Computed values

Within r2SCAN+U, ZnNi9O10 (P-1) (at 300 K) is found to have a phonon frequency below which 50% of the heat is carried of 82 cm-1 and a phonon frequency below which 90% of the heat is carried of 240 cm-1. Within r2SCAN+rVV10, tetragonal Al2 Sb1 Te4 (P4/nnc) (for T = 600 K) is found to have a phonon frequency below which 50% of the heat is carried of 23 cm-1 and a phonon frequency below which 90% of the heat is carried of 96 cm-1.